At the PBEsol on HSE06 geometries level, a Ge–Zn defect pair (GeSi–ZnSi) in diamond cubic Si (charge -1, spin 1/2, about Cs symmetry, nucleus: Si with 4 Si at 2.36 Å, 3.81 Å from the atom with the most spin, mean of 2 alike) (remark: sensitive to the k-mesh; the isotropic part lacks core polarization) shows a ²⁹Si isotropic hyperfine coupling constant of -13.7 MHz and a ²⁹Si dipolar hyperfine coupling T (A∥ = a_iso + 2T) of -4.14 MHz.